Simulation summary

## mercury gallium selenide (space group C2)
r²SCAN results
hole effective mass (harmonic mean over directions): 0.294 m_e

## ordered Sn0.5Si0.5O2 (space group I41/amd), Ta_Sn, 25% Ta-doped
GGA-PBEsol results
remark: doubtful
total magnetization of the cell: 0.249 μB
maximum local spin moment: 0.054 μB

## TiSnF8 (space group Cmmm)
PBE+D3(BJ) results
remark: doubtful
calculated bandgap: 3.62 eV

## tetragonal rutile tin dioxide(110) slab, 10.2 Å slab
GGA-PBE results
ionisation energy: 7.25 eV
measured: SnO2 (P42/mnm): ionisation energy = 8.6 eV